La$_{6}$As$_{2}$SbBi$_{2}$P in C2/m, #12 by r2SCAN -> mean distance from Bi to its 6 nearest neighbours 3.274 Å, mean distance from P to its 6 nearest neighbours 3.111 Å
YLuBi$_{2}$O$_{8}$ in C2, #5 by HSE06 -> mean distance from Bi to its 6 nearest neighbours 2.148 Å
Ge$_{2}$BiSbSe$_{5}$ in Cm, #8 by r2SCAN -> mean distance from Bi to its 6 nearest neighbours 2.932 Å, mean distance from Sb to its 6 nearest neighbours 2.929 Å
Sc$_{8}$P$_{2}$As$_{2}$Bi$_{3}$Sb in C2/m, #12 by r2SCAN -> mean distance from Bi to its 6 nearest neighbours 2.949 Å, mean distance from Sb to its 6 nearest neighbours 2.831 Å
Sc$_{8}$BiSbTe$_{6}$ in Fmm2, #42 by r2SCAN -> mean distance from Bi to its 6 nearest neighbours 2.976 Å